Computed values

AgGaS2 in #160; RPA@r2SCAN; total-energy difference E − E_P3m1: 29.52 meV/atom
ZrSSe in #11; MS2 (remark: doubtful: it includes the strain energy of another functional's geometry); total-energy difference E − E_P3m1: 1.66 meV/atom
ZnHfN2 in I41/amd; LDA (VWN) (remark: doubtful: it includes the strain energy of another functional's geometry); total-energy difference E − E_P3m1: 71.75 meV/atom
Zn2SSe in #160; PET-OMat-S+D3(BJ) (machine-learned potential); total-energy difference E − E_P3m1: -3.07 meV/atom
Mg2SeTe in #123; DFT (LDA) (remark: doubtful: it includes the strain energy of another functional's geometry); total-energy difference E − E_P3m1: 7.45 meV/atom
CuAu-I ordered InGaAs2 in #115; vdW-DF3-opt1 (remark: doubtful: it includes the strain energy of another functional's geometry); total-energy difference E − E_P3m1: -20.15 meV/atom